Calculated properties

Crystal	Space group	System	Method	Remark	Computed band gap [eV]
Au5AgSb	P4/mmm	-	r²SCAN	-	0.00
tetragonal Al<sub>6</sub>PtSr	No. 123	-	SCAN	-	0.00
tetragonal Al<sub>5</sub>LiS<sub>4</sub>Se<sub>4</sub>	No. 111	-	HSE	-	3.52
orthorhombic Cd<sub>2</sub>Sn<sub>2</sub>S<sub>2</sub>TeSe	No. 25	-	TASK	-	0.25
tetragonal La<sub>4</sub>Ac<sub>2</sub>O<sub>8</sub>IBr	No. 139	-	HSE	-	4.09
beta-nickel(II) pyrophosphate	-	(110)-oriented surface, 14.9 Å thick	sX-LDA	not the ground state	5.73
tetragonal IrCs<sub>2</sub>FCl<sub>5</sub>	No. 107	(100)-oriented surface, 3.6 Å thick	HSE	-	1.67
TaW2	P63/mmc	-	HISS	-	0.00
trigonal TaZr<sub>2</sub>C<sub>2</sub>N	No. 156	(11-20)-oriented surface, 4.8 Å thick	HSE	-	0.00
tetragonal GaCuSrSi<sub>2</sub>	No. 119	(100)-oriented surface, 6.4 Å thick	HSE	-	0.00
trigonal RhRu<sub>4</sub>	No. 164	(10-11)-oriented surface, 9.3 Å thick	r²SCAN	-	0.00
orthorhombic Pd<sub>5</sub>V	No. 65	(100)-oriented surface, 3.8 Å thick	HSE	-	0.00
tetragonal PdPtFe<sub>2</sub>	No. 123	(110)-oriented surface, 9.5 Å thick	HSE	-	0.00
tetragonal Cu<sub>4</sub>Pt<sub>3</sub>	No. 139	-	HSEsol	-	0.00
USb2O6	C2/m	-	TASK	-	1.62
monoclinic Ta<sub>3</sub>Zr<sub>2</sub>Ge<sub>4</sub>	No. 14	(010)-oriented surface, 13.9 Å thick	HSEsol	-	0.00